DFT results

We ran r2SCAN on Ba2CuPd3Zn4 (C222) and found that its density of states within about 0.2 eV of the Fermi energy is 0.434 states/eV per atom.
We ran TM on SnV (P6/mmm) and found that its density of states within about 0.2 eV of the Fermi energy is 0.819 states/eV per atom.
We ran LDA on SnHfS₃Se (Cm) ([010] axis strained by -2.4%, remaining dimensions unchanged) and found that its density of states within about 0.2 eV of the Fermi energy is 0.160 states/eV per atom.
We ran r2SCAN on Ga₃PdCa₃Ge₂ (P-62m) (biaxial ε∥ = +3%, (0001) plane) and found that its density of states within about 0.2 eV of the Fermi energy is 0.281 states/eV per atom, its elastic strain energy is 12.91 meV/atom and its avg. in-plane stress (+ = tension) is 3.327 GPa.
When Cd₃Ag₃Mg₂ (P-6m2) is calculated with r2SCAN, the density of states within about 0.2 eV of the Fermi energy is 0.297 states/eV per atom.
We ran r2SCAN on NiCaN (P4/mmm) ([001] axis strained by +1.6%, remaining dimensions unchanged) and found that its density of states within about 0.2 eV of the Fermi energy is 0.515 states/eV per atom, its average vF is 4.476 10⁵ m/s, its elastic strain energy is 5.639 meV/atom and its stress along the uniaxial loading direction (positive for tension) is 7.556 GPa.
We ran vdW-DF2 on Pd₄NiIr (Amm2) and found that its density of states within about 0.2 eV of the Fermi energy is 1.826 states/eV per atom, its degree of spin polarisation around EF is -34.80 % and its largest on-site spin moment is 0.947 Bohr magnetons.
When Cu₃Mo (P6₃/mmc) (in the MoCo₃ lattice) is calculated with TM, the density of states within about 0.2 eV of the Fermi energy is 0.751 states/eV per atom.
We ran LDA on SnTa₃Si (Cmmm) (in the Zr₃SnSi lattice) (remark: doubtful) and found that its density of states within about 0.2 eV of the Fermi energy is 0.662 states/eV per atom.
When 1T-Nb2CS2 (P-3m1) (at 1 GPa) is calculated with BEEF-vdW, the density of states within about 0.2 eV of the Fermi energy is 0.306 states/eV per atom.
When RhPtW₆ (P4/mmm) (4.5 GPa) is calculated with PBEsol, the density of states within about 0.2 eV of the Fermi energy is 0.866 states/eV per atom.
We ran HSE06 on Co₂TaMg (Fm-3m) (in the MgTaIr₂ lattice) and found that its density of states within about 0.2 eV of the Fermi energy is 0.476 states/eV per atom, its degree of spin polarisation around EF is -14.52 % and its largest on-site spin moment is 1.835 Bohr magnetons.
We ran LDA on AlPt₂Hf (Fm-3m) and found that its density of states within about 0.2 eV of the Fermi energy is 0.533 states/eV per atom and its average vF is 6.398 10⁵ m/s.
We ran LDA on NiMgPI (Pmm2) and found that its density of states within about 0.2 eV of the Fermi energy is 0.773 states/eV per atom and its average vF is 3.367 10⁵ m/s.
When TiIn₂RbCl₆ (R3) is calculated with r2SCAN, the density of states within about 0.2 eV of the Fermi energy is 0.496 states/eV per atom, the degree of spin polarisation around EF is 100 % and the largest on-site spin moment is 0.819 Bohr magnetons.
When NiRu₅W₂ (Amm2) is calculated with r²SCAN+SOC, the density of states within about 0.2 eV of the Fermi energy is 0.638 states/eV per atom.